Computed values

With HLE16, we obtain for Pb2Te3 in P1 a calculated direct band gap of 1.173 eV.